Simulation summary

1. β-gallia, Cr_Ga center, charge +1, spin 1, on the Ga site with 6 O at a mean 2.00 Å, about Cs symmetry, nucleus: Cr with 6 O at 1.85 to 2.02 Å, part of the defect and with the most spin: DD-PBE0 on HSE06 geometries (remark: not checked against measurements) quadrupole coupling eQVzz/h of ⁵³Cr 33.2 MHz
2. InGaZnO4 (indium gallium zinc oxide) (P2/m), Cr_Ga center, Ga and Zn ordered in rows, charge +1, spin 1, about Cs symmetry, nucleus: Cr with 5 O at 1.75 to 2.09 Å, part of the defect and with the most spin: r2SCAN on HSE06 geometries (remark: not checked against measurements) quadrupole coupling eQVzz/h of ⁵³Cr 28.1 MHz
3. diamond cubic elemental silicon (Fd-3m), (Cr_i + C_Si) complex, charge 0, spin 2, about Cs symmetry, nucleus: Cr with 1 C at 2.08 Å and 8 Si at 2.39 to 2.95 Å, part of the defect and with the most spin: DFT-HSE06 (remark: not checked against measurements) quadrupole coupling eQVzz/h of ⁵³Cr -8.99 MHz, field-gradient asymmetry η 0.88
4. baddeleyite-type hafnium dioxide, Cr_Hf center, charge -1, spin 3/2, about C1 symmetry, nucleus: Cr with 6 O at 1.92 to 2.23 Å, part of the defect and with the most spin: r2SCAN on HSE06 geometries (remark: not checked against measurements) quadrupole coupling eQVzz/h of ⁵³Cr 5.15 MHz